First-principles data

| compound | space group | case | method | result |
|---|---|---|---|---|
| ZnGaIO6 | P312 | (11-22) surface | r2SCAN+rVV10 | electron affinity χ from a semilocal functional 8.07 eV; ionisation potential from a semi-local functional 8.56 eV |
| tetragonal Nb-Rh compound NbRh | P4/mmm, tetragonal | (112) face | DFT (r2SCAN) | surface energy per unit area 2.5 J m-2 |
| V-phase Sc<sub>2</sub>AlSi<sub>2</sub> | - | (201) face | DFT (r2SCAN) | surface energy per unit area 1.4 J m-2 |
| monoclinic aluminum ruthenium oxide (Al<sub>3</sub>RuO<sub>6</sub>) | P2, monoclinic | - | DFT (r2SCAN) | net magnetic moment μ 0.0 μB per atom |